Computed values

Q: What does LAK with a full core hole on r2SCAN geometries give for an O atom (neighbours Ga at 1.84 Å (which has 4 O), Zn at 2.04 Å (5 O), Zn at 2.17 Å (4 O), In at 2.22 Å (4 O); 2.71 Å from the defect) at an O vacancy (charge 0; the missing O was bonded to 2 In and 2 Zn; nearest metals In at 1.6 Å, In at 1.8 Å, Zn at 2.3 Å, Zn at 2.5 Å and Zn at 3.2 Å) in amorphous In-Ga-Zn oxide (In:Ga:Zn = 3:1:1) (1 eV broadening, energy scale calibrated to ZnO's measured peak) (remark: such values missed their lab check; a learned potential made the glass; includes a lasting rearrangement of the glass)?
A: The O K-edge absorption onset at a cross section of 0.25 Mb is 531.65 eV, the O K-edge XAS centroid (528–548 eV) is 538.53 eV, the O K-edge XANES peak energy (peak 1 of 3) is 533.6 eV, the energy position of oxygen K-edge XANES peak 2 of 3 is 538.9 eV and the energy of the 3rd of 3 peaks in the O K-edge XAS spectrum is 542.8 eV.

Q: What does r2SCAN+rVV10 give for a shorted capacitor of polar (Pca21) Hf0.5Zr0.5O2 (001) between NbN(001) electrodes (8 cation planes thick, ordered alloy, rock-salt NbN strained to fit the film, abrupt single-domain model, polarization counted from cubic fluorite) (remark: this method missed its lab check; the electrode is strained by up to 6.6%; includes any change in the interface's bonding)?
A: The ΔφBn on switching P from pointing toward the electrode to pointing away from it is 1.19 eV and the effective screening length λ is 0.131 Å.

Task: estimate the HISS result for a C dangling bond (backed by three Si, a C adatom over a second-layer C) near the interface of nitrided SiO2 on the polar faces of 4H-SiC (0.5 Å into the amorphous SiO2 from interface 1, the Si face, (0001), of 4H-SiC against nitrided SiO2, total charge -1, reaction: C-H + H in a bond of the channel → bare C + H2) (remark: one path at one site in one model; the bonds that change differ from those named; a lower spin state wasn't relaxed; the same calculation in HSE06 missed its lab check).
Answer: ETS − EIS 4.71 eV, backward barrier 0.84 eV and energy difference between final and initial states, E_f − Ei 3.87 eV

Task: estimate the RPBE-D3//r2SCAN+rVV10 result for BCl₃ at the mono-Cl-terminated Ge(111) surface, one Cl per topmost Ge (coverage 0.80 per nm², intact) (remark: not checked against measurements).
Answer: adsorption energy E_ads (negative = exothermic) -0.23 eV